[PET-MAD-S 1.6 (machine-learned potential)] epsilon-FeSi (space group P213), (001) surface, 11.1 Å film: surface energy = 2.7 J/m²
[PET-OMat-S (machine-learned potential)] Ni2Ge (space group P63/mmc), (10-10) surface, 7.0 Å film: surface energy = 1.6 J/m²